DFT results

Crystal  System  Theory  Remark  Result
aqueous transformation of the reactants H<sub>2</sub>O and In(OH)<sub>2</sub>(NHInF(OH)(H<sub>2</sub>O))(H<sub>2</sub>O) into the products In(OH)<sub>2</sub>(NH<sub>2</sub>)(H<sub>2</sub>O) and InF(OH)<sub>2</sub>(H<sub>2</sub>O)  in pure water, 1 M undissociated molecules, continuum solvation only  ωB97M-V/SMD//B3LYP-D4  checked against only a few measurements  reaction free energy at 25 °C 5.7 kJ mol⁻¹; E<sub>el</sub>(products) − E<sub>el</sub>(reactants) 33.3 kJ mol⁻¹
aqueous reaction with reactants H<sub>2</sub>O<sub>2</sub> and SiF(OH)(SiH<sub>3</sub>)<sub>2</sub> and products H<sub>2</sub>O and SiF(OH)(SiH<sub>3</sub>)(OSiH<sub>3</sub>)  in pure water, 1 M undissociated molecules, continuum solvation only  LC-ωPBE-D3(BJ)/SMD//B3LYP-D4  checked against only a few measurements  reaction free energy at 25 °C -535.6 kJ mol⁻¹
aqueous transformation of the reactants HF and In(OH)<sub>2</sub>(OGa(OH)<sub>2</sub>(H<sub>2</sub>O))(H<sub>2</sub>O) into the products Ga(OH)<sub>3</sub>(H<sub>2</sub>O) and InF(OH)<sub>2</sub>(H<sub>2</sub>O)  in pure water, 1 M undissociated molecules, continuum solvation only  ωB97M-V/C-PCM//B3LYP-D4  checked against only a few measurements  reaction free energy at 25 °C 1.9 kJ mol⁻¹
the aqueous reaction H2O + Ti(OH)3(OTiF3) → TiF3(OH) + Ti(OH)4  undissociated molecules at 1 mol/L in pure water, no explicit solvent  DLPNO-CCSD(T)/CBS//B3LYP-D4 plus ωB97M-V/SMD solvation  checked against only a few measurements  reaction free energy at 25 °C 23.9 kJ mol⁻¹
the aqueous reaction H2O + Ta(O)(OH)2(NHTa(O)(OH)2) → Ta(O)(OH)2(NH2) + Ta(O)(OH)3  undissociated molecules at 1 mol/L in pure water, no explicit solvent  ωB97M-V/C-PCM//B3LYP-D4  checked against only a few measurements  reaction free energy at 25 °C -30.7 kJ mol⁻¹
aqueous reaction with reactants H<sub>2</sub>O<sub>2</sub> and SiH<sub>4</sub> and products H<sub>2</sub>O and SiH<sub>3</sub>(OH)  in pure water, 1 M undissociated molecules, continuum solvation only  DLPNO-CCSD(T)/CBS//B3LYP-D4 plus ωB97M-V/SMD solvation  checked against only a few measurements  reaction free energy at 25 °C -425.0 kJ mol⁻¹
the aqueous reaction SiF2(OSiH3)2 + H2O2 → SiF2(OOH)(OSiH3) + SiH3(OH)  undissociated molecules at 1 mol/L in pure water, no explicit solvent  ωB97M-V/C-PCM//B3LYP-D4  checked against only a few measurements  reaction free energy at 25 °C 41.8 kJ mol⁻¹
aqueous reaction with reactants CH<sub>3</sub>C(O)OOH and Si(OH)(SiH<sub>3</sub>)<sub>2</sub>(OSiH<sub>3</sub>) and products CH<sub>3</sub>COOH and Si(OH)(SiH<sub>3</sub>)(OSiH<sub>3</sub>)<sub>2</sub>  in pure water, 1 M undissociated molecules, continuum solvation only  r2SCAN-D4/SMD//B3LYP-D4  checked against only a few measurements  reaction free energy at 25 °C -529.2 kJ mol⁻¹
aqueous reaction H3PO4 + Ge(OH)3(NHGe(OH)3) → P(O)(OH)2(OGe(OH)3) + Ge(OH)3(NH2)  in pure water, 1 M undissociated molecules, continuum solvation only  ωB97M-V/SMD//B3LYP-D4  checked against only a few measurements  reaction free energy at 25 °C -16.4 kJ mol⁻¹; E<sub>el</sub>(products) − E<sub>el</sub>(reactants) -14.5 kJ mol⁻¹
aqueous reaction with reactants H<sub>2</sub>O and Si(SiH<sub>3</sub>)<sub>3</sub>(SiH<sub>2</sub>OH) and products SiH<sub>2</sub>(OH)<sub>2</sub> and SiH(SiH<sub>3</sub>)<sub>3</sub>  in pure water, 1 M undissociated molecules, continuum solvation only  DLPNO-CCSD(T)/CBS//B3LYP-D4 plus ωB97M-V/SMD solvation  checked against only a few measurements  reaction free energy at 25 °C -99.4 kJ mol⁻¹
aqueous reaction with reactants H<sub>2</sub>O<sub>2</sub> and SiH(SiH<sub>3</sub>)(OSiH<sub>3</sub>)<sub>2</sub> and products H<sub>2</sub>O and Si(OH)(SiH<sub>3</sub>)(OSiH<sub>3</sub>)<sub>2</sub>  in pure water, 1 M undissociated molecules, continuum solvation only  LC-ωPBE-D3(BJ)/SMD//B3LYP-D4  checked against only a few measurements  reaction free energy at 25 °C -449.0 kJ mol⁻¹
conversion of H<sub>2</sub>O<sub>2</sub> + Sn(OH)<sub>3</sub>(OGa(OH)<sub>2</sub>(H<sub>2</sub>O)) to Ga(OH)<sub>2</sub>(OOH)(H<sub>2</sub>O) + Sn(OH)<sub>4</sub> in water  in pure water, 1 M undissociated molecules, continuum solvation only  LC-ωPBE-D3(BJ)/SMD//B3LYP-D4  checked against only a few measurements  reaction free energy at 25 °C 11.8 kJ mol⁻¹
the aqueous reaction HF + Si(OH)2(OSiH3)(CH2CH2CF3) → SiH3(OH) + SiF(OH)2(CH2CH2CF3)  undissociated molecules at 1 mol/L in pure water, no explicit solvent  LC-ωPBE-D3(BJ)/SMD//B3LYP-D4  checked against only a few measurements; the continuum hydrates HF too weakly  reaction free energy at 25 °C -27.0 kJ mol⁻¹
aqueous reaction with reactants CH<sub>3</sub>C(O)OOH and SiH<sub>2</sub>(OH)(AsH<sub>2</sub>) and products CH<sub>3</sub>COOH and SiH<sub>2</sub>(OH)(OAsH<sub>2</sub>)  in pure water, 1 M undissociated molecules, continuum solvation only  PBE0-D3(BJ)/SMD//B3LYP-D4  checked against only a few measurements  reaction free energy at 25 °C -367.6 kJ mol⁻¹
the aqueous reaction H2O2 + Si(OH)2(SiH3)2 → H2O + Si(OH)2(SiH3)(OSiH3)  undissociated molecules at 1 mol/L in pure water, no explicit solvent  DLPNO-CCSD(T)/CBS//B3LYP-D4 plus ωB97M-V/SMD solvation  checked against only a few measurements  reaction free energy at 25 °C -556.0 kJ mol⁻¹
aqueous reaction with reactants CH<sub>3</sub>C(O)OOH and SiH(OH)<sub>2</sub>(SiH<sub>3</sub>) and products CH<sub>3</sub>COOH and Si(OH)<sub>3</sub>(SiH<sub>3</sub>)  in pure water, 1 M undissociated molecules, continuum solvation only  ωB97M-V/SMD//B3LYP-D4  checked against only a few measurements  reaction free energy at 25 °C -452.0 kJ mol⁻¹; E<sub>el</sub>(products) − E<sub>el</sub>(reactants) -461.5 kJ mol⁻¹
aqueous reaction with reactants H<sub>2</sub>O and Si(GeH<sub>3</sub>)<sub>4</sub> and products Si(OH)(GeH<sub>3</sub>)<sub>3</sub> and GeH<sub>4</sub>  in pure water, 1 M undissociated molecules, continuum solvation only  ωB97M-V/SMD//B3LYP-D4  checked against only a few measurements  reaction free energy at 25 °C -40.4 kJ mol⁻¹; E<sub>el</sub>(products) − E<sub>el</sub>(reactants) -18.7 kJ mol⁻¹
process HF + Nb(O)(OH)₂(NHNb(O)(OH)₂) → Nb(O)(OH)₂(NH₂) + Nb(O)F(OH)₂ in the aqueous phase  un-ionized molecules at 1 M in pure water, without explicit solvation  LC-ωPBE-D3(BJ)/SMD//B3LYP-D4  checked against only a few measurements; the continuum hydrates HF too weakly  reaction free energy at 25 °C -103.8 kJ mol⁻¹
aqueous reaction H3PO4 + Si(OH)3(OSiF(OSi(OH)3)2) → SiF(OSi(OH)3)2(OP(O)(OH)2) + Si(OH)4  in pure water, 1 M undissociated molecules, continuum solvation only  r2SCAN-D4/SMD//B3LYP-D4  checked against only a few measurements  reaction free energy at 25 °C 2.3 kJ mol⁻¹
reaction of Mo(O)<sub>2</sub>(OH)(OMo(O)<sub>2</sub>(OH)) with CH<sub>3</sub>COOH in water to give Mo(O)<sub>2</sub>(OH)(OC(O)(CH<sub>3</sub>)) and Mo(O)<sub>2</sub>(OH)<sub>2</sub>  in pure water, 1 M undissociated molecules, continuum solvation only  ωB97M-V/C-PCM//B3LYP-D4  checked against only a few measurements  reaction free energy at 25 °C 27.7 kJ mol⁻¹
the aqueous reaction CH3C(O)OOH + Si2H6 → CH3COOH + SiH2(OH)(SiH3)  undissociated molecules at 1 mol/L in pure water, no explicit solvent  ωB97M-V/SMD//B3LYP-D4  checked against only a few measurements  reaction free energy at 25 °C -409.5 kJ mol⁻¹; E<sub>el</sub>(products) − E<sub>el</sub>(reactants) -417.9 kJ mol⁻¹
aqueous reaction with reactants CH<sub>3</sub>C(O)OOH and Ge(OH)<sub>2</sub>(SiH<sub>3</sub>)<sub>2</sub> and products CH<sub>3</sub>COOH and Ge(OH)<sub>2</sub>(SiH<sub>3</sub>)(OSiH<sub>3</sub>)  in pure water, 1 M undissociated molecules, continuum solvation only  LC-ωPBE-D3(BJ)/SMD//B3LYP-D4  checked against only a few measurements  reaction free energy at 25 °C -454.0 kJ mol⁻¹
aqueous reaction with reactants H<sub>2</sub>O and InCl<sub>2</sub>(SbH<sub>2</sub>)(H<sub>2</sub>O) and products InCl<sub>2</sub>(OH)(H<sub>2</sub>O) and SbH<sub>3</sub>  in pure water, 1 M undissociated molecules, continuum solvation only  DLPNO-CCSD(T)/CBS//B3LYP-D4 plus ωB97M-V/SMD solvation  checked against only a few measurements  reaction free energy at 25 °C 64.9 kJ mol⁻¹
aq. reaction yielding SiH<sub>3</sub>(NH<sub>2</sub>) + P(O)(OH)<sub>2</sub>(OB(OH)<sub>2</sub>) from H<sub>3</sub>PO<sub>4</sub> + B(OH)<sub>2</sub>(NHSiH<sub>3</sub>)  in pure water, 1 M undissociated molecules, continuum solvation only  PBE0-D3(BJ)/SMD//B3LYP-D4  checked against only a few measurements  reaction free energy at 25 °C -6.6 kJ mol⁻¹